DFT results

tetragonal Ta2RhAu in I4/mmm
functional: r2SCAN
states at Fermi level with spin-orbit coupling: 0.59 per eV per atom

orthorhombic ZnC4N4H2S6 in Pbcn
functional: HSE06
theoretical least direct gap: 3.29 eV
theoretical band gap with spin-orbit coupling: 3.29 eV

La2SiO4Te in Pbcm
functional: r2SCAN with spin–orbit coupling
valence spin splitting: 0.00 meV
valence spin splitting coefficient α: 0.00 eV Å
conduction spin splitting: 0.00 meV
conduction spin splitting coefficient α: 0.00 eV Å

cubic Gd3Au3Bi4 in I-43d
functional: r2SCAN+rVV10
mean Bader charge (Gd): 1.63 e
mean Bader charge (Au): -1.15 e
mean Bader charge (Bi): -0.36 e

trigonal MgCd5P2Cl6 in P-3m1
functional: r2SCAN+rVV10
electron mass (in the ab plane): 0.30 m_e
electron mass (along c): 0.29 m_e

tetragonal Mg2Ga4Al in I4/mmm
functional: r2SCAN
interband ε2 (0.5 eV): 52
interband ε2 (0.75 eV): 44
interband ε2 (1 eV): 58
interband ε2 (1.25 eV): 44
interband ε2 (1.5 eV): 33
interband ε2 (2 eV): 51

ZnSO4 in I-4
functional: r2SCAN shifted to the HSE06 gap
onset of direct absorption at 1 per μm: 7.41 eV
theoretical onset above band gap: 0.72 eV
onset of direct absorption at 10 per μm: 8.17 eV
direct absorption at 589 nm: 0.00 per μm
efficiency of an ideal solar cell 0.5 μm thick by direct absorption: 0.0 %

cubic ZrNbFe4 in F-43m
functional: r2SCAN
remark: metallic, and in good metals electrons carry most of the heat
bulk over shear modulus: 1.72
longitudinal sound speed: 5.82 km/s
transverse sound speed: 3.33 km/s
mean sound speed: 3.70 km/s
Debye temperature: 454 K
minimum lattice thermal conductivity: 1.2 W/(m K)

monoclinic Cr3Se2S2 in C2/m
functional: r2SCAN with spin–orbit coupling
magnetic anisotropy constant: 0.058 MJ/m³
magnetic anisotropy energy: 0.016 meV per magnetic atom
magnetic anisotropy field: 0.16 T
magnetic hardness parameter: 0.31
bound on the energy product: 94 kJ/m³
spin magnetisation: 0.88 T

cubic NaMgIrH6 in P-43m
functional: HSE06
theoretical least direct gap: 5.04 eV
theoretical band gap with spin-orbit coupling: 4.66 eV
theoretical least direct gap with spin-orbit coupling: 4.84 eV

cubic carbon in Fd-3m
functional: HSE06
theoretical least direct gap: 7.00 eV
theoretical band gap with spin-orbit coupling: 5.30 eV
experimental value: smallest direct gap 7.3 eV (diamond, 298 K), band gap 5.5 eV (diamond, 298 K)

rhombohedral ZrHSCl in R3m
functional: r2SCAN+rVV10 shifted to the HSE06 gap
refractive index at long wavelengths: 2.54
electronic permittivity: 6.46
refractive index at 589 nm: 2.72
birefringence at long wavelengths: 0.291
birefringence at 589 nm: 0.392
Abbe number: 9.8

tetragonal Ca2ScInO in P4/mmm
functional: r2SCAN
mean Bader basin volume (Ca): 13.8 Å³
mean Bader basin volume (Sc): 14.9 Å³
mean Bader basin volume (In): 46.6 Å³
mean Bader basin volume (O): 14.8 Å³

tetragonal Ti4Pd15Au in P4/mmm
functional: r2SCAN
bulk modulus: 189 GPa

tetragonal CrMoO4F in P4/nmm
functional: r2SCAN+U
largest spin moment within a sphere: 2.38 μB

triclinic C11H11Fe2NO7S2 in P-1
functional: r2SCAN+rVV10
mean Bader basin volume (N): 10.4 Å³
mean Bader basin volume (H): 6.8 Å³
mean Bader basin volume (Fe): 9.5 Å³
mean Bader basin volume (C): 9.1 Å³
mean Bader basin volume (O): 18.8 Å³
mean Bader basin volume (S): 22.1 Å³

Sr3Pd2Ga3 in Cmcm
functional: r2SCAN
electrons per atom (filled shells, Pd 4d): 9.4
band centre from the Fermi level (filled shells, Pd 4d): -3.27 eV
electrons per atom (filled shells, Ga 4s): 1.5
band centre from the Fermi level (filled shells, Ga 4s): -6.00 eV
electrons per atom (filled shells, Ga 4p): 2.5
band centre from the Fermi level (filled shells, Ga 4p): -1.89 eV

tetragonal Cu4AlS4 in I-42m
functional: r2SCAN
quadrupole coupling size (S): 7.08 MHz
highest NQR line (S): 3.54 MHz

Ti2SnN in P63/mmc
functional: r2SCAN
remark: metallic, and in good metals electrons carry most of the heat
electronic thermal conductivity by Wiedemann Franz at 300 K: 26 W/(m K)
bulk over shear modulus: 1.74
longitudinal sound speed: 6.16 km/s
transverse sound speed: 3.51 km/s
mean sound speed: 3.91 km/s
Debye temperature: 477 K
minimum lattice thermal conductivity: 1.2 W/(m K)

orthorhombic Y2ScRhGa3Si2 in Amm2
functional: r2SCAN
electrons per atom (filled shells, Ga 4s): 1.0
band centre from the Fermi level (filled shells, Ga 4s): -7.30 eV
electrons per atom (filled shells, Ga 4p): 2.2
band centre from the Fermi level (filled shells, Ga 4p): -3.75 eV
electrons per atom (filled shells, Si 3p): 3.0
band centre from the Fermi level (filled shells, Si 3p): -3.23 eV

triclinic Nd2W2O7(TeO3)2 in P-1
functional: r2SCAN
electrons per atom (filled shells, Nd 5d): 1.1
band centre from the valence band top (filled shells, Nd 5d): -3.10 eV
electrons per atom (filled shells, W 5d): 3.1
band centre from the valence band top (filled shells, W 5d): -4.17 eV
electrons per atom (filled shells, Te 5s): 1.4
band centre from the valence band top (filled shells, Te 5s): -7.83 eV

C4H18Ca2Cl4O8 in P21/c
functional: r2SCAN+rVV10
electrons per atom (filled shells, H 1s): 0.5
band centre from the valence band top (filled shells, H 1s): -5.63 eV
electrons per atom (filled shells, C 2p): 2.6
band centre from the valence band top (filled shells, C 2p): -4.79 eV
electrons per atom (filled shells, O 2p): 4.9
band centre from the valence band top (filled shells, O 2p): -3.78 eV

C11H9ClO4 in P21
functional: r2SCAN+rVV10
electron mass (along a): 3.1 m_e
electron mass (normal to the ab plane): 22 m_e
electron mass (along b): 42 m_e

orthorhombic Sr3Rh6Bi5 in Pmmn
functional: r2SCAN
volume: 23.5 Å³/atom

tetragonal CaPd7Ge2 in I4/mmm
functional: r2SCAN
formation energy: -0.53 eV/atom

TaAs in I41md
functional: r2SCAN
absorption of a small sphere in water (400 to 700 nm): 10 μm²/μm³
absorption of a small sphere in water (700 to 1350 nm): 4.1 μm²/μm³

monoclinic Ag2Au6Sn in C2/m
functional: r2SCAN
mean interband ε2 from 800 to 2500 nm: 40

monoclinic Cs2CaPaSe4 in P2/m
functional: r2SCAN+rVV10
field gradient Vzz (Ca): 0.98 ×10²¹ V/m²
field gradient's asymmetry (Ca): 0.06
quadrupole coupling size (Ca): 0.964 MHz
highest NQR line (Ca): 0.207 MHz

MnPt15In4 in P4/mmm
functional: r2SCAN
nearest neighbours (Mn–Pt): 2.76 Å
nearest neighbours (Pt–Pt): 2.76 Å
nearest neighbours (Pt–In): 2.83 Å

Pb2CdPuO6 in C2/m
functional: r2SCAN
formation energy: -1.85 eV/atom

orthorhombic PuRuB2 in Pnma
functional: r2SCAN
volume: 12.5 Å³/atom

Hf5NiRu4 in P4/mmm
functional: r2SCAN
states at Fermi level with spin-orbit coupling: 0.31 per eV per atom
cohesive energy with spin-orbit coupling: 6.67 eV/atom